First-principles data

With PBEsol, we obtain for a neutral In vacancy (site 3 of 3) in In5Al (Cmmm) (36-atom cell) a near-Fermi-level density of states (DOS, window half-width ≈ 0.4 eV) of 0.470 states/eV per atom. With r2SCAN, we obtain for the neutral point defect V<sub>S</sub> in a sheet of SSeTa (36-atom cell, from the pure elements) (remark: doubtful) a formation energy E<sub>f</sub> of 2.0 eV. Calculations on the (110) face of MoNiTi<sub>2</sub> (P4/mmm, tetragonal) (4.4 Å film) with r2SCAN yield a surface energy γ of 2.2 J/m². With PBEsol, we obtain for the neutral point defect V<sub>Ga</sub> (site 2 of 3) in Ca<sub>4</sub>Ga<sub>3</sub>Mg (P4/mmm, tetragonal) (32-atom cell) a near-Fermi-level density of states (DOS, window half-width ≈ 0.4 eV) of 0.519 states/eV per atom. With r2SCAN, we obtain for the (101) face of Ga<sub>4</sub>Mn<sub>2</sub>Sc (I4/mmm, tetragonal) (4.0 Å film) a total magnetic moment per atom of 1.1 μB/atom. Calculations on the (110) face of Ga<sub>4</sub>Ir<sub>3</sub>Pt (P4/mmm, tetragonal) (6.2 Å film) with MACE-MPA-0 (machine-learned potential) yield a surface energy γ of 1.3 J/m². With r2SCAN, we obtain for As substituting for Mn in MnCo2Sn (Fm-3m) (1 in 8) a substitution energy E<sub>sub</sub> of 1.3 eV. Calculations on FeCo4Ni4 (I4/mmm) with HISS yield a total magnetic moment per atom of 1.5 μB/atom. With LDA, we obtain for a two-dimensional (2D) nanosheet of AsClSe (P3m1, trigonal) (2 layers) a calculated band gap E<sub>g</sub> of 0.5 eV. With SOGGA, we obtain for the point defect Hf<sub>Nb</sub> in ordered Ta<sub>0.5</sub>Nb<sub>0.5</sub> (Fd-3m, cubic) (1 in 16) a near-Fermi-level density of states (DOS, window half-width ≈ 0.4 eV) of 1.368 states/eV per atom. With HSE06, we obtain for Ba3NiRu2Ir3Sb6 (F222) a near-Fermi-level density of states (DOS, window half-width ≈ 0.4 eV) of 0.458 states/eV per atom. With LDA, we obtain for S<sub>4</sub>Se<sub>3</sub>SiY<sub>8</sub> (R-3m, rhombohedral) a near-Fermi-level density of states (DOS, window half-width ≈ 0.4 eV) of 0.372 states/eV per atom. Calculations on a neutral P-on-As antisite (site 4 of 4) in Al4B3P3As4 (R3m) (56-atom cell, from the pure elements) with BEEF-vdW (remark: doubtful: it includes the strain energy of another functional's geometry) yield a formation energy E<sub>f</sub> of -0.8 eV. With r2SCAN, we obtain for the (110) surface of BaSr2CrF8 (P-1) (10.6 Å film) an ionization potential of 4.7 eV. Calculations on the (100) surface of PtAg3 (I4/mmm) (4.0 Å film) with PBEsol yield an E<sub>vac</sub> − E<sub>F</sub> of 4.8 eV. Calculations on Ti2PdSi2 (P4/mbm) with r²SCAN+SOC yield a near-Fermi-level density of states (DOS, window half-width ≈ 0.2 eV) of 0.484 states/eV per atom. Calculations on the neutral point defect V<sub>H</sub> (site 1 of 2) in α-B<sub>2</sub>CaH<sub>8</sub> (Fddd, orthorhombic) (44-atom cell, from the pure elements) with SevenNet-l3i5 (machine-learned potential) yield a formation energy E<sub>f</sub> of 1.3 eV. With HSE06, we obtain for ordered Ta<sub>0.5</sub>Nb<sub>0.5</sub>N (P3m1, trigonal) a near-Fermi-level density of states (DOS, window half-width ≈ 0.4 eV) of 0.141 states/eV per atom. With PBEsol, we obtain for the (11-20) surface of C40 TaSi2 (P6422) (3.2 Å film) a surface energy γ of 2.3 J/m². Calculations on MgP2 (Cmce) with HSE06 yield a calculated maximum bandgap in the neighbourhood of the Fermi energy of 1.326 eV and a calculated energy gap between occupied and unoccupied states of 1.326 eV. Calculations on the (10-10) face of AuO<sub>2</sub>Y (P6<sub>3</sub>/mmc, hexagonal) (15.3 Å film) with r2SCAN yield a surface energy γ of 0.8 J/m². Calculations on Nb substituting for Ti in TiGa6 (P63/mmc) (1 in 6) with EV93 yield a near-Fermi-level density of states (DOS, window half-width ≈ 0.4 eV) of 0.400 states/eV per atom. Calculations on Mo substituting for Ta in M'-YTaO4 (P2/c) (1 in 4) with HSE06 (remark: doubtful: it includes the strain energy of another functional's geometry) yield a substitution energy E<sub>sub</sub> of 3.9 eV. Calculations on the (11-20) face of MoN<sub>3</sub>Ta<sub>2</sub> (P-6m2, hexagonal) (4.4 Å film) with HISS yield an E<sub>vac</sub> − E<sub>F</sub> of 4.1 eV. Calculations on a neutral Ga interstitial in Ba2In3Ga4Sn (P-4m2) (30-atom cell, from the pure elements) with HSE06 (remark: doubtful: it includes the strain energy of another functional's geometry) yield a formation energy E<sub>f</sub> of 1.8 eV. Calculations on the neutral point defect V<sub>Se</sub> in S<sub>3</sub>SeSnSr<sub>2</sub> (Ama2, orthorhombic) (28-atom cell) with GLLB-SC yield a calculated maximum bandgap in the neighbourhood of the Fermi energy of 3.054 eV and a calculated energy gap between occupied and unoccupied states of 3.054 eV. Calculations on the point defect Zn<sub>Ga</sub> (13-fold site) in Co<sub>2</sub>Ga<sub>4</sub>RuY (R-3m, rhombohedral) (1 in 16) with HSE06 yield a near-Fermi-level density of states (DOS, window half-width ≈ 0.4 eV) of 0.340 states/eV per atom. Calculations on the (11-20) face of MgN<sub>2</sub>V (R-3m, rhombohedral) (5.8 Å film) with r2SCAN yield a near-Fermi-level density of states (DOS, window half-width ≈ 0.2 eV) of 0.211 states/eV per atom, a spin polarization around the Fermi energy of 97.85 % and a max. atomic spin moment m<sub>s</sub> of 0.870 μB. Calculations on a neutral Se-on-S antisite (site 1 of 3) in Hg2Zn3S3Se2 (R3m) (40-atom cell, from the pure elements) with optPBE-vdW yield a formation energy E<sub>f</sub> of 0.2 eV. Calculations on the point defect O<sub>N</sub> (site 1 of 3) in AlGa<sub>3</sub>N<sub>3</sub>P (Pm, monoclinic) (1 in 12) with HSE06 yield a calculated maximum bandgap in the neighbourhood of the Fermi energy of 0.405 eV and a calculated energy gap between occupied and unoccupied states of 0.000 eV. Calculations on CN<sub>3</sub>Nb<sub>3</sub>Zr (P3m1, trigonal) with MS-B86bl yield a calculated band gap E<sub>g</sub> of 0.0 eV. With PET-OMat-S (machine-learned potential), we obtain for the neutral point defect V<sub>Nb</sub> (site 1 of 2) in CGaNb<sub>2</sub> (R3m, rhombohedral) (28-atom cell, from the pure elements) a formation energy E<sub>f</sub> of 3.7 eV.